First-principles data

AuCu3-type PrSn$_3$ was studied in r²SCAN+rVV10 (remark: 4f moments left out), where its magnetization M equals 0.00 Bohr magnetons per atom.
Within HSEsol, triclinic Ag$_8$Cd$_{15}$Ga$_8$SnS$_{32}$ [P1, triclinic] is found to have a magnetization M of 0.00 Bohr magnetons per atom.
Within DFT (r2SCAN), hexagonal BaIn$_2$O$_4$ [P6$_3$22, hexagonal] is found to have a magnetization M of 0.00 Bohr magnetons per atom.
orthorhombic Th$_5$AsS$_4$ [Immm, orthorhombic] was studied in DFT (r2SCAN), where its magnetization M equals 0.00 Bohr magnetons per atom.
Within DFT (PBEsol), Ti4MoC4 [I4/m] is found to have a magnetization M of 0.00 Bohr magnetons per atom.
Hf4CoAg [P4/mmm] was studied in DFT (PBEsol) (remark: the magnetic order is undecided), where its magnetization M equals 0.00 Bohr magnetons per atom.
Within DFT (r2SCAN), tetragonal LiNiN [P4/mmm, tetragonal] is found to have a magnetization M of 0.00 Bohr magnetons per atom.
Within DFT (r2SCAN), hexagonal ZrPtCd [P6$_3$/mmc, hexagonal] is found to have a magnetization M of 0.00 Bohr magnetons per atom.
Within DFT (r2SCAN), hexagonal Sc$_3$Ga [P6$_3$/mmc, hexagonal] is found to have a magnetization M of 0.46 Bohr magnetons per atom.
cubic Sc$_{31}$VAg$_{32}$ [Im-3m, cubic] was studied in DFT (r2SCAN), where its magnetization M equals 0.05 Bohr magnetons per atom.
cubic RhInSb [F-43m, cubic] was studied in DFT (r2SCAN), where its magnetization M equals 0.00 Bohr magnetons per atom.
sapphire (aluminum oxide) was studied in DFT (r2SCAN), where its magnetization M equals 0.00 Bohr magnetons per atom.
tetragonal Sc$_3$Ni$_2$ [P4/mbm, tetragonal] was studied in DFT (r2SCAN), where its magnetization M equals 0.00 Bohr magnetons per atom.
Within DFT (r2SCAN), tetragonal CaHfIr$_2$ [P4/mmm, tetragonal] is found to have a magnetization M of 0.00 Bohr magnetons per atom.
Within DFT (LDA), tetragonal Hf$_5$RhSb$_2$ [I4/mcm, tetragonal] is found to have a magnetization M of 0.00 Bohr magnetons per atom.
Ba4Sb2O9 [P63/m] was studied in DFT (r2SCAN), where its magnetization M equals 0.00 Bohr magnetons per atom.
Within DFT (r2SCAN), LiMg5In4 [P-1] is found to have a magnetization M of 0.00 Bohr magnetons per atom.
Within r²SCAN+rVV10, monoclinic Sc$_3$SbTe$_2$ [C2/m, monoclinic] is found to have a magnetization M of 0.00 Bohr magnetons per atom.
Within r²SCAN+rVV10, NiAs-type manganese antimonide is found to have a magnetization M of 1.83 Bohr magnetons per atom. Measurements on MnSb (P63/mmc) find a saturation moment per atom of 1.75 μB (NiAs type, extrapolated to 0 K).
Within r²SCAN+rVV10, orthorhombic AuSb [Pmma, orthorhombic] is found to have a magnetization M of 0.00 Bohr magnetons per atom.
AuCd-type MoIr was studied in revTPSS, where its magnetization M equals 0.00 Bohr magnetons per atom.
Within DFT (r2SCAN), Y6Ga2O [P21/c] is found to have a magnetization M of 0.44 Bohr magnetons per atom.
Within r²SCAN+rVV10, orthorhombic Rb$_2$Cu$_2$SnTe$_4$ [Ibam, orthorhombic] is found to have a magnetization M of 0.00 Bohr magnetons per atom.
orthorhombic NiTi$_6$N$_4$ [Cmcm, orthorhombic] was studied in DFT (r2SCAN), where its magnetization M equals 0.00 Bohr magnetons per atom.